First-principles data

clean GaAs(110), etch step *Ga + *AsH2 + HF(g) → *Ga-F + AsH3(g) (HF turning AsH2 into AsH3; once the site has reacted with 2 HF), 1.35 nm² cell by r²SCAN+rVV10 (remark: charges from the smooth valence density) -> q_Bader(reacting As) at the TS 0.34 e, q_Bader(reacting F) at the TS -0.73 e, q_Bader(reacting H) at the TS 0.32 e